Simulation summary

| Compound | System | Functional | Remark | Result |
|---|---|---|---|---|
| the 180° domain wall on (100) in polar orthorhombic (Pca21) HfO2 | with the tetragonal pattern reversed and the polar layers in register | HSE06 on r2SCAN+rVV10 geometries | not checked against measurements | γ$_{DW}$ 323.6 mJ/m²; barrier for rigid one-step wall motion, O staying in its cation tetrahedron 931.7 mJ/m² |
| 180° domain wall of (010) orientation in Zr$_{0.964}$Si$_{0.036}$O$_2$ in its polar orthorhombic Pca2_1 structure | tetragonal component switched, polar layers matched across the boundary, locally orthorhombic Pbca, one sample of random alloy disorder on 168 sites | r2SCAN+rVV10 | not checked against measurements; a lower form on the path isn't counted | γ$_{DW}$ 7 mJ/m² |
| 180° (10$\bar{1}$0) domain wall in the R3c phase of LiNbO$_3$ | X-wall, c-plane equibiaxial strain of +1% | r2SCAN+rVV10 | not checked against measurements; the cell's two walls differ | γ$_{DW}$ 189.9 mJ/m²; areal energy barrier for rigid domain-wall motion by one step 19.9 mJ/m²; electric field that suppresses the barrier to collective motion of the entire domain wall at 0 K 2.9 MV/cm |
| the 180° domain wall on (010) in polar orthorhombic (Pca21) Hf0.5Zr0.5O2 | with the tetragonal pattern reversed and the polar layers in register, which is locally Pbca, cations ordered in planes that alternate along c, at -2% biaxial strain across the polar axis | HSE06 on r2SCAN+rVV10 geometries | not checked against measurements | γ$_{DW}$ -50.9 mJ/m²; barrier for rigid one-step wall motion, O staying in its cation tetrahedron 410.9 mJ/m² |
| the 180° domain wall on (11-20) in wurtzite GaN | the armchair inversion boundary, at -4% biaxial strain across the polar axis | HSE06 on r2SCAN+rVV10 geometries | not checked against measurements | γ$_{DW}$ 454.7 mJ/m²; areal energy barrier for rigid domain-wall motion by one step 440.5 mJ/m² |
| 180° domain wall of (110) orientation in ZrO$_2$ in its polar orthorhombic Pca2_1 structure | with the tetragonal pattern kept and the polar layers in register | DFT (r2SCAN) | not checked against measurements | γ$_{DW}$ 265.9 mJ/m²; barrier per unit wall area for the whole wall to advance one step, oxygen through the cation plane 671.5 mJ/m²; polarisation change across the domain wall, with oxygen crossing the cation plane 135.9 μC cm⁻² |
| 180° domain wall of (110) orientation in Hf$_{0.75}$Zr$_{0.25}$O$_2$ in its polar orthorhombic Pca2_1 structure | with the tetragonal pattern kept and the polar layers in register, cations ordered with one Zr in each 12-atom cell | r2SCAN+rVV10 | not checked against measurements; the cell's two walls differ | γ$_{DW}$ 368.8 mJ/m²; barrier for rigid one-step wall motion, O staying in its cation tetrahedron 63.4 mJ/m²; lattice depinning field of a rigid domain wall at 0 K for the path keeping oxygen in its cation tetrahedron 3.9 MV/cm |
| (11$\bar{2}$0) 180° domain wall in wurtzite BeO | armchair 180° wall, a-lattice strained biaxially by -4%, ⊥ P$_s$ | LDA on r2SCAN+rVV10 geometries | not checked against measurements | γ$_{DW}$ 347.3 mJ/m²; areal energy barrier for rigid domain-wall motion by one step 411.8 mJ/m² |
| (11$\bar{2}$0) 180° domain wall in wurtzite SiC | armchair 180° wall, a-lattice strained biaxially by -4%, ⊥ P$_s$ | DFT (PBEsol) | not checked against measurements | γ$_{DW}$ 661.9 mJ/m²; areal energy barrier for rigid domain-wall motion by one step 688.7 mJ/m²; polarisation difference between the two domains separated by the wall 420.9 μC cm⁻² |
| (31$\bar{4}$0) 180° domain wall in wurtzite ZnO | IDB* model, kink interval 3½ cells, step mechanism: kink motion | HSE06 on r2SCAN+rVV10 geometries | not checked against measurements | γ$_{DW}$ 159.8 mJ/m²; areal energy barrier for rigid domain-wall motion by one step 63.9 mJ/m² |
| (21$\bar{3}$0) 180° domain wall in wurtzite Al$_{0.083}$Ga$_{0.917}$N | an IDB* broken by a kink at every 2.5 cells, which steps forward by shifting these kinks along, for one random draw of 216 sites with no configurational averaging | r2SCAN+rVV10 | not checked against measurements | γ$_{DW}$ 387 mJ/m² |
| (10$\bar{1}$0) 180° domain wall in wurtzite BN | IDB* running along the zigzag direction | DFT (r2SCAN) | not checked against measurements | γ$_{DW}$ 812.7 mJ/m²; polarisation difference between the two domains separated by the wall 425.5 μC cm⁻² |